DFT results

AuScSe2 (space group P-3m1, #164) by r²SCANh → theoretical VBM–CBM gap 1.03 eV
AsBi2In4P (space group I-4, #82), -0.75% biaxial strain in the (001) plane by r²SCAN+rVV10 → theoretical VBM–CBM gap 0.00 eV
GaZr3 (space group P63/mmc, #194) by DFT-HSE06 → theoretical VBM–CBM gap 0.00 eV
BaSrHf3Se8 (space group Cm) by DFT-HSE06 → theoretical VBM–CBM gap 2.11 eV